(101)-oriented alpha-cristobalite SiO2 with a silanol number of 4.9 OH/nm2 (all single silanols), reaction O-GaMe2* + AcOH → O-GaMe(OAc)* + CH4 (co-reactant's ligand exchange; following O-H* + GaMe3 → O-GaMe2* + CH4; the grafted Ga is bonded to one O and one OH of the surface), 1.63 nm² cell; transition-state theory on HSE06-D3(BJ)//r2SCAN+rVV10 with a ωB97M-V cluster correction (remark: r2SCAN+rVV10 missed its lab check on barriers); log10(k/s⁻¹) from the adsorbed state at 400 °C: 6.7